{"compound": "diamond cubic Si", "space_group": "Fd-3m, #227", "system": "Au_Si–Ge_Si center, charge +1, spin 1, about Cs symmetry, nucleus: Si with 4 Si at 2.35 to 2.36 Å, 5.94 Å from the atom with the most spin, mean of 4 alike", "method": "HSE06", "remark": "the ground state is unsure; the isotropic part lacks core polarization", "isotropic ²⁹Si hyperfine coupling a [MHz]": -8.44, "axial ²⁹Si hyperfine coupling b (A∥ = a + 2b) [MHz]": -2.31}
{"compound": "β-Si3N4", "space_group": "P6_3/m, #176", "system": "Ir_Si center, charge -2, spin 1/2, about C1 symmetry, nucleus: Si with 4 N at 1.64 to 1.76 Å, 3.12 Å from the atom with the most spin", "method": "HSE06", "remark": "the ground state is unsure; the isotropic part lacks core polarization", "isotropic ²⁹Si hyperfine coupling a [MHz]": 7.75, "axial ²⁹Si hyperfine coupling b (A∥ = a + 2b) [MHz]": -1.16}
{"compound": "4H-SiC", "space_group": "P6_3mc, #186", "system": "N_C–Si_C center, 4H polytype, charge 0, spin 1/2, on the hexagonal site of C and the quasi-cubic site of C, about Cs symmetry, nucleus: Si with 3 C at 1.87 to 1.90 Å and 1 N at 1.88 Å, 2.78 Å from the atom with the most spin", "method": "r2SCAN on HSE06 geometries", "remark": "this charge is never the stable one; the isotropic part lacks core polarization", "isotropic ²⁹Si hyperfine coupling a [MHz]": -9.36, "axial ²⁹Si hyperfine coupling b (A∥ = a + 2b) [MHz]": -6.93}
{"compound": "zincblende SiGe", "space_group": "F-43m, #216", "system": "Mn_i center, an ordered alloy, charge +1, spin 2, about C3v symmetry, nucleus: Si with 1 Mn at 2.40 Å and 4 Ge at 2.40 to 2.47 Å, 2.4 Å from the atom with the most spin", "method": "DD-PBE0 on HSE06 geometries", "remark": "the isotropic part lacks core polarization", "isotropic ²⁹Si hyperfine coupling a [MHz]": 15.6, "axial ²⁹Si hyperfine coupling b (A∥ = a + 2b) [MHz]": 1.20}